According to r2SCAN+rVV10, an atomically thin sheet of WS2 (2L, θ = 180°, S atop W) has an EA of 4.0 eV.

According to HSE06@PBE, an atomically thin sheet of InS (2L, parallel, top-layer S over bottom-layer In) has an EA of 4.4 eV.